Calculated properties

formula & case & theory & remark & shift of the vacuum level from the unmodified surface (against the potential deep in the slab) [eV] \\
\hline
Ge(110), each top Ge atom capped by one H, after adsorption of 8.8 H nm⁻² & 1.36 nm² surface cell & HSE06//r²SCAN+rVV10 & a rebuilt layer, which a real surface needn't reach; r2SCAN+rVV10 missed its lab check on level shifts & 0.08 \\